tetragonal Sr2RuNbO6 (space group P4/mmm) / DFT-PBE (remark: doubtful) / spin polarization P close to the Fermi level: -44.55 %
InAlO3 (space group I4/mcm) / mBJ / calculated smallest direct gap: 2.330 eV